First-principles data

crystal & space group & case & theory & remark & density of states within about 0.4 eV of the Fermi energy [states/eV per atom] \\
\hline
tetragonal SnSrS$_{2}$F & P4/nmm & neutral strontium vacancy, cell size N$_{atoms}$ = 40 & HSE06 hybrid DFT & doubtful & 0.177 \\
rhombohedral barium bismuthate & - & - & DFT (PBEsol) & - & 0.073 \\